* orthorhombic HgSnSe (Cmme, #67), ε_biax = +2% in the (001) plane: r2SCAN+rVV10 lowest optical phonon frequency at Γ (imaginary shown as negative) -66.31 1/cm
* tetragonal HfPt2Au (I4/mmm, #139), (001) biaxial strain, ε_∥ = +1%, ε_⊥ = 0: hybrid DFT (HSE06) lowest optical phonon frequency at Γ (imaginary shown as negative) 105.0 1/cm
* hexagonal Ti2AlO (P6_3/mmc, #194): MACE-MPA-0 (machine-learned potential) lowest optical phonon frequency at Γ (imaginary shown as negative) 102.8 1/cm
* orthorhombic YPb2 (Cmcm, #63), ε_biax = +0.75% in the (100) plane: DFT (r2SCAN) lowest optical phonon frequency at Γ (imaginary shown as negative) 31.42 1/cm
* orthorhombic LaAgZnAl2 (Imm2, #44): PET-MAD-S 1.6 (machine-learned potential) lowest optical phonon frequency at Γ (imaginary shown as negative) 74.07 1/cm
* hexagonal CrS (chromium monosulfide) (P6_3/mmc, #194): DFT (r2SCAN) (remark: not the ground state) lowest optical phonon frequency at Γ (imaginary shown as negative) 132.7 1/cm
* hexagonal YTlSe2 (P6_3/mmc, #194), (0001) biaxial strain, ε_∥ = +2%, ε_⊥ = 0: DFT-PBEsol lowest optical phonon frequency at Γ (imaginary shown as negative) 32.67 1/cm, mean clamped-ion dielectric constant 8.283, n_∞ (orientational average) 2.878, birefringence n_∥ − n_⊥ relative to the optic axis 0.128
* trigonal Al2BAs3 (P3m1, #156), +0.5% [0001] uniaxial strain: DFT-PBEsol lowest optical phonon frequency at Γ (imaginary shown as negative) 62.47 1/cm, directionally averaged lattice thermal conductivity κ_L at room temperature 29.93 W/m-K, in-plane (⊥ c) lattice thermal conductivity at room temperature 32.10 W/m-K, c-axis lattice thermal conductivity at room temperature 25.59 W/m-K, directionally averaged lattice thermal conductivity at room temperature without isotope scattering 30.10 W/m-K
* tetragonal WPd3 (I4/mmm, #139), keeping the NbPd3 lattice: DFT-PBEsol lowest optical phonon frequency at Γ (imaginary shown as negative) 109.0 1/cm
* tetragonal CaRhNiGe2 (I-4m2, #119), keeping the CaRhNiSi2 lattice: DFT (r2SCAN) lowest optical phonon frequency at Γ (imaginary shown as negative) 131.9 1/cm
* SrAu4Sb (F-43m): DFT (r2SCAN) lowest optical phonon frequency at Γ (imaginary shown as negative) 29.67 1/cm
* tetragonal Ti3Au (P4/mmm, #123), ε_biax = -1% in the (001) plane: BEEF-vdW lowest optical phonon frequency at Γ (imaginary shown as negative) 98.19 1/cm
* triclinic MgZn2In2Se6 (P1, #1), (100) biaxial strain, ε_∥ = +2%, ε_⊥ = 0: DFT (r2SCAN) lowest optical phonon frequency at Γ (imaginary shown as negative) 47.84 1/cm
* orthorhombic HgZn2Te3 (C222_1, #20): PET-OMat-S (machine-learned potential) lowest optical phonon frequency at Γ (imaginary shown as negative) 25.09 1/cm, directionally averaged lattice thermal conductivity κ_L at room temperature 1.754 W/m-K, directionally averaged lattice thermal conductivity at room temperature without isotope scattering 1.770 W/m-K
* tetragonal Rb2Li2OBr2 (I4/mmm, #139): BLYP+D3 lowest optical phonon frequency at Γ (imaginary shown as negative) -219.1 1/cm
* rhombohedral RbSbTe2 (R-3m, #166): DFT-PBEsol lowest optical phonon frequency at Γ (imaginary shown as negative) 57.10 1/cm
* trigonal Cs6Te2SeS (P3, #143), keeping the Fr6Te2SeS lattice: DFT-PBEsol lowest optical phonon frequency at Γ (imaginary shown as negative) 38.18 1/cm
* orthorhombic Fr3CsBr4F4 (Amm2, #38): PET-MAD-S 1.6 (machine-learned potential) lowest optical phonon frequency at Γ (imaginary shown as negative) 25.23 1/cm
* rhombohedral Cd5SSe2Te2 (R3m, #160): DFT (r2SCAN) lowest optical phonon frequency at Γ (imaginary shown as negative) 21.12 1/cm, directionally averaged lattice thermal conductivity κ_L at room temperature 4.011 W/m-K, in-plane (⊥ c) lattice thermal conductivity at room temperature 4.191 W/m-K, directionally averaged lattice thermal conductivity at room temperature without isotope scattering 4.063 W/m-K
* orthorhombic YGaAl3N5 (Imm2, #44), (100) biaxial strain, ε_∥ = +1.5%, ε_⊥ = 0: DFT-PBEsol lowest optical phonon frequency at Γ (imaginary shown as negative) 87.65 1/cm, mean clamped-ion dielectric constant 5.761, n_∞ (orientational average) 2.400
* tetragonal Ti4RhPd (P4/mmm, #123), ε_biax = -2% in the (001) plane: PET-OMat-S (machine-learned potential) lowest optical phonon frequency at Γ (imaginary shown as negative) 96.84 1/cm
* SiN2 (Pa-3), -1% uniaxial strain along [111]: DFT-PBEsol lowest optical phonon frequency at Γ (imaginary shown as negative) 403.7 1/cm, mean clamped-ion dielectric constant 5.559, n_∞ (orientational average) 2.358, birefringence n_∥ − n_⊥ relative to the optic axis -0.014
* rhombohedral Cd2Mg4S5Se (R3m, #160): PET-OMAD-S (machine-learned potential) lowest optical phonon frequency at Γ (imaginary shown as negative) 26.84 1/cm
* brownmillerite Sr2In2O5 (Ima2, #46), +1.6% [100] uniaxial strain: DFT (r2SCAN) lowest optical phonon frequency at Γ (imaginary shown as negative) 56.48 1/cm, mean clamped-ion dielectric constant 3.863, n_∞ (orientational average) 1.966
* rhombohedral In3Al2PSb4 (R3m, #160), ε_biax = +2% in the (0001) plane: DFT (r2SCAN) lowest optical phonon frequency at Γ (imaginary shown as negative) 29.31 1/cm
* rhombohedral In7PAs6 (R3m, #160): DFT-PBEsol lowest optical phonon frequency at Γ (imaginary shown as negative) 24.63 1/cm, directionally averaged lattice thermal conductivity κ_L at room temperature 18.68 W/m-K, in-plane (⊥ c) lattice thermal conductivity at room temperature 18.92 W/m-K, directionally averaged lattice thermal conductivity at room temperature without isotope scattering 18.71 W/m-K
* trigonal SnCdTe2 (P3m1, #156), ε_biax = -1.5% in the (0001) plane: r2SCAN+rVV10 lowest optical phonon frequency at Γ (imaginary shown as negative) 16.54 1/cm
* cubic TaRhPtCu (F-43m, #216): HISS lowest optical phonon frequency at Γ (imaginary shown as negative) 139.6 1/cm
* triclinic CuAgIn2S2Se2 (P1, #1): DFT (r2SCAN) lowest optical phonon frequency at Γ (imaginary shown as negative) 43.01 1/cm
* Cu3ZnGa2 (P4/mmm): DFT-PBEsol lowest optical phonon frequency at Γ (imaginary shown as negative) 82.06 1/cm
* tetragonal Au3AsTe4 (I-42m, #121): DFT (r2SCAN) lowest optical phonon frequency at Γ (imaginary shown as negative) 23.66 1/cm
* cubic CrRh3 (Pm-3m, #221): rVV10 lowest optical phonon frequency at Γ (imaginary shown as negative) 160.6 1/cm